diffusion of Li along the Σ11 (113)[1-10] symmetric tilt GB in fcc Rh by DFT-PBEsol (remark: the same calculation in r2SCAN missed its lab check) -> diffusion barrier of the Li_RhV_Rh pair along [1-10] 1.13 eV, diffusion barrier of the Li_RhV_Rh pair along [33-2] 1.86 eV, barrier to lithium migration by an interstitial or interstitialcy mechanism along [1-10] 2.22 eV, barrier to lithium migration by an interstitial or interstitialcy mechanism along [33-2] 2.32 eV